Calculated properties

orthorhombic Sn$_{2}$Te$_{3}$S (Fmm2) | HISS | calculated energy gap: 0.79 eV
tetragonal W$_{3}$S$_{2}$ (tungsten sulfide) (I4/mmm) | HISS | calculated energy gap: 0.00 eV
In3AsSSe2 (Pmn21), (100) surface, 6.2 Å film | r²SCAN+D3(BJ)-ATM | calculated energy gap: 1.42 eV
tetragonal intermetallic La$_{2}$AgCu (P4/mmm), (110)-oriented surface, t$_{film}$ = 7.9 Å | HISS | calculated energy gap: 0.00 eV
orthorhombic InScN$_{2}$ (indium scandium nitride) (Pmc2$_{1}$), (010)-oriented surface, t$_{film}$ = 18.3 Å | DFT (PBEsol) | calculated energy gap: 1.21 eV
triclinic CrCo$_{3}$Te$_{4}$Br$_{4}$ (P1) | PBEsol+DMFT | calculated energy gap: 0.28 eV
tetragonal Ca$_{4}$Pd$_{2}$N (calcium palladium nitride) (I4/mmm) | DFT (PBEsol) | calculated energy gap: 0.00 eV
cubic intermetallic CaMgGa$_{2}$ (Fm-3m) | hybrid DFT (HSE06) | calculated energy gap: 0.00 eV
orthorhombic Hg$_{3}$STe$_{2}$ (Imm2), (100)-oriented surface, t$_{film}$ = 4.5 Å | hybrid DFT (HSE06) | calculated energy gap: 2.02 eV
MgIn2As2, (10-10) film, about 10 Å thick (on the ordered crystal's own axes) | hybrid DFT (HSE06) | calculated energy gap: 0.00 eV
trigonal RuPdPtO$_{6}$ (ruthenium palladium platinum oxide) (P312) | DFT (LDA) | calculated energy gap: 0.00 eV
orthorhombic intermetallic MnFe$_{5}$Al$_{6}$ (Cmmm), (010)-oriented surface, t$_{film}$ = 6.1 Å | HSEsol | calculated energy gap: 0.00 eV